## GaAlAs2 (P-4m2) doped with silicon to 6.8×10²⁰ cm⁻³ (6.25% of the aluminum sites), ordered alloy, periodic array of neutral dopants, at the undoped r2SCAN lattice, no spin-orbit coupling
r²SCAN results
remark: not checked against measurements; the sampled k-points may miss some valleys
electron Fermi energy (EF − Ec) with the donors replaced by host atoms and their electrons compensated by jellium: 0.434 eV

## Si4O5N2 with an amorphous structure, reaction Si-N + H2 → Si-H + H-N of one molecule with one Si-N bond, at one 1.71 Å bond picked as typical, with the attacked Si bonded to 1 O and 3 N, and the leaving N to 3 Si at angles of 113° and 119° to the bond
r2SCAN on r2SCAN+rVV10 geometries results
remark: the same calculation in r2SCAN+rVV10 missed its lab check on reaction energies; a learned potential made the glass; the attacked bond doesn't fully break
reaction energy relative to the gas-phase molecule and the pristine glass (negative = exothermic): 2.01 eV

## single Co adatom on Al(111) with Zn in a quarter of its top layer
transition-state theory on RPBE with r2SCAN+rVV10's prefactor results
remark: not checked against measurements; the search for paths was incomplete; a lower route may have been missed; the adatom is metastable, as it's lower once it enters or rearranges the surface; a saddle lies slightly off the traced path; functionals disagree on its spin; the added element's arrangement is assumed; the prefactor is assumed, and may be tenfold off; only a scale, as the barrier is under 3 kT
per-path rate constant for adatom exchange with a surface atom at 400 °C: 2.3e+11 s⁻¹

## Si(001)-(2×1) with no spectator adsorbates around the reaction site, reaction SiH2Cl* → SiH2* + Cl* (decomposition of an adsorbed fragment; the group's Cl moves to a surface Si atom that is three or more bonds from its site, and its Si atom bonds to a surface Si atom that is two bonds from its site) at the two atoms of one dimer (Si-SiH2Cl and Ge-Cl), 2.36 nm² cell
r2SCAN+rVV10 results
remark: this method missed its lab check on barriers; a state with two lone dangling bonds may have a lower, spin-polarized form; the reference surface relaxed to a lower form
forward activation energy: 0.56 eV
backward reaction barrier: 1.15 eV

## a-In-Ga-O (cation ratio In:Ga = 1:5), Ga atom (bonded to 5 O at 1.84 to 2.08 Å), defect-free, quenched sample 7
r²SCAN results
remark: such values missed their lab check; a learned potential made the glass; the sign means little, as η is near 1
⁷¹Ga quadrupole coupling constant (C_Q): -21.6 MHz
electric-field-gradient (EFG) asymmetry η: 0.90

## gaseous RuCp, name: (cyclopentadienyl)ruthenium
binary-encounter-Bethe (BEB) theory on G0W0 levels//ωB97X-D3(BJ) results
remark: not checked against measurements
Maxwellian EII rate coefficient at kT_e = 2 eV: 2.9e-15 m³/s
Maxwellian EII rate coefficient at kT_e = 3 eV: 1.3e-14 m³/s
Maxwellian EII rate coefficient at kT_e = 5 eV: 5.3e-14 m³/s
Maxwellian EII rate coefficient at kT_e = 10 eV: 2e-13 m³/s

## HZO in Pc, C at the O position, on the O site with 2 Hf + 2 Zr neighbours at a mean 2.19 Å, net spin 0 μB at charge +4 and 1 μB at charge +3, in a metastable form at charge +4
HSE06 results
remark: it has rearranged away from the named sites; the host also self-traps holes; such barriers missed their lab check, and real ones can be far lower
classical activation energy for hole capture at charge +3, from the CC diagram: 0.23 eV
Marcus barrier height for hole trapping at the defect with charge +3: 0.17 eV

## MgO in Fm-3m, Hf on Mg's site, net spin 1 μB at charge +1 and 2 μB at charge 0
r²SCAN results
remark: a real capture probably passes through an excited state; from an extrapolated curve; such barriers missed their lab check, and real ones can be far lower
classical thermal barrier for electron capture from the 1D configuration-coordinate model, starting charge state +1: 0.22 eV
ΔEb for e⁻ capture (Marcus), initial charge state +1: 0.22 eV

## reaction Rh(EtCp)(chd)* → Rh(chd)* + (EtCp)* on Rh(211), chd: 1,3-cyclohexadiene
r2SCAN+rVV10//rev-vdW-DF2 results
remark: the same calculation in rev-vdW-DF2 missed its lab check; an adsorbate's ring lies on the surface, and has nearly left its metal; DFT didn't follow the whole path; the saddle is mainly another motion than the bond's breaking; the slab's lower magnetic state isn't used
activation barrier relative to the adsorbed reactant: 0.18 eV

## the reaction SiH2I2* → SiHI2* + H* on Si-terminated Mo3Si(110) precovered with 3.7 N(CH3)2 per nm², 1.35 nm² cell
rev-vdW-DF2 results
remark: the layer rearranges into a higher form than its reference, and a lower one may exist; the search may have missed a lower arrangement of the layer
stretched Si-H bond length in the TS geometry (bond breaking): 2.07 Å
magnitude of the imaginary frequency at the transition state in the rigid-slab approximation: 391 1/cm
net Bader charge of the adsorbate at the transition state: -0.62 e
zero-point energy correction to the forward activation energy: -0.03 eV

## In vacancy near the interface of HfO2 on In-terminated InAs(001), 1.0 Å into the InAs from interface 2, the lower cation-terminated (001) face of InAs against HfO2, at a site bonded to 2 As + 2 O
HISS results
remark: one site in one model; the defect moves or rebonds away from this site; includes a wider rearrangement of the stack; the same calculation in HSE06 missed its lab check
effective correlation energy U for defect charge q = -1: 0.80 eV
effective correlation energy U for defect charge q = -2: -0.88 eV

## α-cristobalite SiO2(101) with 4.9 Si-CH3 per nm², surface C atom (bonded to 2 H and Si, and to C of the adsorbate; 0.5 Å below the adsorbate-free surface's top heavy atom) beside reacted CF2 (turned into CHF2 (with H from the slab, on C)), coverage 0.61 per nm²
HSE06 ΔSCF on r2SCAN+rVV10 geometries results
remark: its lab check passed, but had no case like this; other products may be lower
C 1s binding energy (referenced to the vacuum level of the adsorbate-free surface, calibrated to one measured line): 289.60 eV